First-principles data

crystal & symmetry & method & calculated band gap [eV] \\
\hline
C₂H₃O₃PPb & R3̄ & r2SCAN+rVV10 & 4.15 \\
PtTl₂I₄ & P4/mmm & hybrid DFT (HSE06) & 1.56 \\
GaBa₄O & P2₁/m & hybrid DFT (HSE06) & 0.00 \\
SnMgAcBr & R3̄m & hybrid DFT (HSE06) & 1.01 \\
UAg₂Na₂Te₄ & C2/m & hybrid DFT (HSE06) & 1.12 \\
Ni2HfSe3 & P21/m & hybrid DFT (HSE06) & 0.00 \\
Ti₃GeO₈ & C222 & hybrid DFT (HSE06) & 3.96 \\
C₁₀H₁₉Cl₂N₅O₂ & P2₁ & hybrid DFT (HSE06) & 5.81 \\
AlGaCdS₄ & I4̄ & hybrid DFT (HSE06) & 3.57 \\
LaSCl & P4/nmm & hybrid DFT (HSE06) & 3.74 \\
KNaAsSe3 & Cmcm & hybrid DFT (HSE06) & 0.00 \\
Cs2HBO2 & Cmc21 & hybrid DFT (HSE06) & 5.17 \\
IrLiCs₂Br₆ & P3̄m1 & hybrid DFT (HSE06) & 3.04 \\
AmSeS & P21/c & hybrid DFT (HSE06) & 0.00 \\
HfNp₂Tl₂S₆ & C2/m & hybrid DFT (HSE06) & 1.89 \\
BaAlNbO5 & C2/c & hybrid DFT (HSE06) & 4.48 \\
BaMg6In6 & Immm & DFT (r2SCAN) & 0.00 \\
Ti2WO6 & C2/m & r2SCAN+U & 0.43 \\
Ag2RuF6 & P42/mnm & hybrid DFT (HSE06) & 2.22 \\
AlFeCrB₂ & Amm2 & DFT (r2SCAN) & 0.00 \\
InNi₂Hf₂Sb & I4̄2d & hybrid DFT (HSE06) & 0.45 \\
HfCu₂Se₃ & P2₁/m & hybrid DFT (HSE06) & 1.11 \\
Ti₆CP₂ & C2/m & DFT (r2SCAN) & 0.00 \\
CuI₂O₆ & P2₁/m & hybrid DFT (HSE06) & 3.45 \\